Simulation summary

Formula, Case, Functional, Remark, Thermodynamically stable charge state with EF at the valence band maximum of amorphous Si3N4 [e], Equilibrium charge state at EF = EC in a-Si3N4 [e]
Si dangling bond (backed by two N and one O) with Al in place of the Si near the interface of SiO2 on Si3N4, 0.7 Å into the amorphous Si3N4 from interface 2, HSE06 hybrid DFT, one site in one model; shallow levels aren't counted; includes a wider rearrangement of the stack, 0.00, -1